CoGa2Al6 (P-62m); HSE06 (remark: doubtful: it includes the strain energy of another functional's geometry); formation energy: -0.1 eV per atom
YScFe₂CGe₂ (Cm); MACE-MPA-0 (machine-learned potential); formation energy: -0.6 eV per atom